First-principles data

compound; symmetry; case; theory; remark; result
SiH3(NEt2) adsorbed on Ru(0001), with a quarter layer of O in hcp hollows (2×2); -; molecular adsorption, coverage 0.99 nm⁻²; r2SCAN+rVV10; at best metastable, as a reacted form is lower in r2SCAN+rVV10; "closest bonding distance of adsorbate Si to surface Ru 2.90 Å; closest bonding distance of adsorbate H to surface Ru 1.71 Å; largest Si-H bond length change, adsorbed minus free molecule 0.123 Å; largest Si-N bond length change, adsorbed minus free molecule -0.013 Å"
amorphous MoO3 with 4.1 OH per nm² (a model of molybdenum's native oxide); -; inhibitor layer of butanal (bound by butanal → C4H8O*), 1.46 nm² cell, 0.7 molecules per nm²; r2SCAN+rVV10; "one patch of a glass that a learned potential made; some protons have moved; this layer may not form"; "covered area fraction (van der Waals spheres) 0.18; D_max of the openings in the layer 9.2 Å; mean vertical distance from the surface to the molecules' topmost atoms 4.7 Å"
single gas-phase pair of neutral Mo and Hg atoms; -; μ < 0 if Hg is δ−, lowest-energy electronic solution found; scalar-relativistic r2SCAN; -; "electric dipole moment at an internuclear distance of 0.4 Å -4.54 D; electric dipole moment at an internuclear distance of 0.45 Å -1.18 D; electric dipole moment at an internuclear distance of 0.5 Å -3.43 D; electric dipole moment at an internuclear distance of 0.6 Å -6.06 D; electric dipole moment at an internuclear distance of 0.7 Å -5.29 D; electric dipole moment at an internuclear distance of 0.8 Å -4.66 D"
bare amorphous InGaZnO4; -; Ga atom (bonded to 3 Cl, and to 2 O of the surface) of intact adsorbed GaCl3, coverage 0.86 per nm²; r2SCAN ΔSCF on r2SCAN+rVV10 geometries; "its lab check passed, but had no case like this; one small patch, and a learned potential made the glass; partly dissociated, with a bond stretched by over 18%"; "Ga 2p3/2 CLS relative to the substrate component 1.01 eV; Ga 2p3/2 core-level shift excluding final-state screening, relative to the same line of the substrate 0.85 eV; final-state relaxation term in BE(Ga 2p3/2) − BE(substrate Ga 2p3/2) 0.16 eV"
Si(001)-(2×1) with all other surface sites capped by H; -; reaction PH2C(CH3)3(g) → PHC(CH3)3* + H* (dissociative adsorption) at neighbouring atoms of two dimers in one row (bare Si and bare Si), slab model with a 2.36 nm² lateral cell; r2SCAN+rVV10; -; "P–Si distance for the bond formed in the reaction, in the product 2.26 Å; H–Si distance for the bond formed in the reaction, in the product 1.49 Å"
α-quartz SiO2; P3221; B on Si's site next to C on O's site, charge 0, spin 1/2, about C1 symmetry, nucleus: B with 2 O at 1.35 to 1.36 Å and 1 C at 1.55 Å, part of the defect, 1.55 Å from the atom with the most spin; PBEsol on HSE06 geometries; -; "¹¹B isotropic HFCC -27.5 MHz; ¹¹B anisotropic hyperfine constant b (A∥ = a + 2b) 1.87 MHz; boron-11 quadrupole coupling constant (QCC) 3.78 MHz; Voronoi spin population of the atom 0.015 electrons"
bare Co(0001); -; "MoO2Cl2 adsorbed on a full inhibitor layer of acetylacetone (enol) (bound by Hacac → C5H7O2* + ½ H2; 2.7 per nm²), less one molecule per cell,, 1.47 nm² cell"; transition-state theory on optB88-vdW//r2SCAN+rVV10; "not checked against measurements; with estimated vibrations"; "k_B T² d ln k_des/dT for molecular desorption at 400 °C 2.01 eV; log10(k_des/s⁻¹) for molecular desorption at 250 °C -2.1; log10(k_des/s⁻¹) for molecular desorption at 400 °C 2.2; log10(k_des/s⁻¹) for molecular desorption at 550 °C 4.9"
gas-phase dissociation Zr(iPr)Cl3⁺ → ZrCl3⁺ + iPr; -; -; ωB97M-V//ωB97X-D3(BJ); not checked against measurements; ΔE_diss(0 K) 2.05 eV
gaseous RuFCl2⁺; -; triplet, cation of: dichlorofluororuthenium; ωB97X-D3(BJ); a ground state's spin is unsure; zero-point vibrational energy 0.136 eV
a-In–Ga–Zn–O with cation ratio In:Ga:Zn = 2:1:1; -; "Ga atom (bonded to 4 O; 3.99 Å from the defect) at an O vacancy holding one H (charge +1; as H on metal; the missing O was bonded to 3 In and 1 Zn; nearest metals In at 1.9 Å, In at 2.2 Å, In at 2.3 Å, Ga at 3.5 Å and Zn at 3.5 Å)"; HSE06 on r2SCAN geometries; "such values missed their lab check; a learned potential made the glass; includes a lasting rearrangement of the glass"; ⁷¹Ga QCC (C_Q) 18.5 MHz
reactant complex of the gas-phase abstraction Al(CH3CH(CH3)O)(CH3)2 + OH → Al(CH3CH(CH3)O)(CH2)(CH3) + H2O; -; total electron spin 1/2; ωB97M-V//ωB97X-D3(BJ); not checked against measurements; relative enthalpy at 298 K (vs. separated reactants) -212.6 kJ mol⁻¹
Mo(C6H6)(NH2) adsorbed on Mo/N-terminated β-Mo2N(001); -; -; rev-vdW-DF2; -; "shortest Mo-Mo bond length at the adsorbate/surface interface 2.77 Å; shortest interfacial C–Mo bond, adsorbate C to surface Mo 2.61 Å; shortest interfacial N–Mo bond, adsorbate N to surface Mo 2.11 Å; longest Mo-C bond length in the adsorbate 2.35 Å; r_max(C–C), adsorbate-internal bonds 1.44 Å; Mo–N bond distance in the adsorbate 2.12 Å"
a-Ga-Zn-O (cation ratio Ga:Zn = 2:1); -; "Ga atom (bonded to 4 O; 3.49 Å from the defect) at interstitial H (charge -1; as H on metal; nearest metals Zn at 1.7 Å, Zn at 1.8 Å, Zn at 1.9 Å, Ga at 3.1 Å and Ga at 3.5 Å)"; LAK on r2SCAN geometries; "such values missed their lab check; a learned potential made the glass; usually not the lowest form at this charge; includes a lasting rearrangement of the glass"; ⁷¹Ga QCC (C_Q) 12.3 MHz
a-In–Ga–Zn–O with cation ratio In:Ga:Zn = 10:1:1; -; "O atom (bonded to 2 In and 2 Zn; 3.34 Å from the defect) at interstitial H (charge -1; as a hydroxyl; nearest metals Zn at 2.5 Å, In at 2.6 Å, In at 2.7 Å, In at 3.4 Å and In at 3.6 Å)"; HSE06 on r2SCAN geometries; "such values missed their lab check; a learned potential made the glass; it may ionize in a larger cell; metals trap two of the electrons, and in HSE06 such forms are almost never as stable as charge +1; includes a lasting rearrangement of the glass"; ¹⁷O quadrupolar coupling constant C_Q 2.19 MHz
bare Ir(111); -; "O atom (in C4CrO4; bonded to C; O-C 1.17 Å) of reacted Cr(CO)6 (split into C4CrO4 (on Ir) and 2 × CO (on Ir)), coverage 0.98 per nm²"; r2SCAN ΔSCF on r2SCAN+rVV10 geometries; "not checked against measurements; other products may be lower"; "O 1s binding energy shift relative to O bonded to C in gas-phase Cr(CO)6 (work function of the adsorbate-free surface added) -3.59 eV; ΔBE_initial(O 1s) vs. O bonded to C in Cr(CO)6(g), with Φ of the adsorbate-free surface added -0.83 eV; final-state contribution to the O 1s core-level shift relative to O bonded to C in gas-phase Cr(CO)6, with the work function of the adsorbate-free surface added -2.76 eV"
gas-phase reaction Ru(cyclo[CHCHCHCHN])(EtCp) + Si(NH2)4 → Ru(EtCp)(NH2) + Si(NH2)3(cyclo[NCHCHCHCH]); -; "second reactant: a molecular model of an amino group; surface modeled: silicon nitride"; r2SCAN-D4//ωB97X-D3(BJ); not checked against measurements; 298 K enthalpy of the transition structure for elementary step 2 of 2 on the singlet PES relative to infinitely separated reactants 83.8 kJ mol⁻¹
the gas-phase reaction Ga(NH2)(NMe2)2 → Ga(NH2)(NMe2) + NMe2; -; -; a collision-limit estimate on PBE0-D3(BJ); not checked against measurements; "log₁₀ of the upper-bound high-pressure-limit rate coefficient in s⁻¹ at 200 °C -12.4; log₁₀ of the upper-bound high-pressure-limit rate coefficient in s⁻¹ at 300 °C -6.7; log₁₀ of the upper-bound high-pressure-limit rate coefficient in s⁻¹ at 400 °C -2.8"
Mo(CO)6 on hydroxylated m-HfO2 (-111) with 2.3 on-top OH, 2.3 bridging OH and 2.3 co-adsorbed H2O molecules per nm²; -; molecular adsorption, coverage 0.76 nm⁻²; RPA+rSE@PBEsol//r2SCAN+rVV10; not checked against measurements; E_ads (negative for stable adsorption) -0.65 eV
the gas-phase reaction CH3CH(CH3)NCH2 → CH3CHNCH2 + CH3; -; -; r2SCAN+rVV10//PBE0-D3(BJ); not checked against measurements; reaction enthalpy at 298 K 270.0 kJ mol⁻¹
pre-reaction complex in the gas-phase reaction of HN(CH3)2 with cyclo[OSiH2OSiH2OSiH2] to give CH3N(CH3)SiH2OSiH2OSiH2OH; -; "singlet; second reactant: a molecular model of a siloxane ring of three Si; surface modeled: silica"; ωB97X-D3(BJ); -; "hydrogen–nitrogen distance for the bond that the reaction cleaves 1.02 Å; Mayer bond order for the hydrogen–nitrogen bond that undergoes cleavage in the reaction 0.96; silicon–oxygen distance for the bond that the reaction cleaves 1.67 Å; Mayer bond order for the silicon–oxygen bond that undergoes cleavage in the reaction 1.00; distance between the H and O atoms that become bonded in the reaction 2.61 Å; MBO(H–O) for the bond formed during the reaction 0.00"
a-In–Ga–Zn–O with cation ratio In:Ga:Zn = 1:3:2; -; "In atom (neighbours O at 2.07, 2.15, 2.21, 2.23 and 2.24 Å; nearest metal Zn at 3.16 Å; 5.44 Å from the defect) at an O vacancy (charge +1; the missing O was bonded to 1 In, 1 Ga and 1 Zn; nearest metals In at 2.3 Å, Zn at 2.3 Å, Ga at 2.6 Å, Zn at 3.2 Å and Ga at 3.6 Å)"; LAK on r2SCAN geometries; "a learned potential made the glass; it may ionize in a larger cell; this form is never the stable one in HSE06"; "integrated s spin density within the atom's PAW sphere 0.003 electrons; atomic p spin population (PAW sphere) 0.000 electrons; d component of the site-projected spin magnetisation (PAW sphere) 0.000 electrons"
splitting of a free CH3CCl3 molecule into neutral CCl3CH2 and H fragments; -; parent molecule: 1,1,1-trichloroethane; B2GP-PLYP-D3(BJ)//ωB97X-D3(BJ); not checked against measurements; bond cleavage energy at 0 K 4.31 eV
adsorbed MoO2Cl2 on the hydroxylated (-111) surface of monoclinic ZrO2, with 4.5 bridging OH groups per nm²; -; molecular adsorption, coverage 0.75 nm⁻²; RPA@PBEsol//r2SCAN+rVV10; "not checked against measurements; a bond of the surface opens"; E_ads (negative for stable adsorption) -2.40 eV
gas-phase dissociative electron attachment e⁻ + SiEtCl → SiCl⁻ + C2H5; -; -; B2GP-PLYP-D3(BJ)//ωB97X-D3(BJ); not checked against measurements; thermodynamic threshold (T = 0 K) 1.72 eV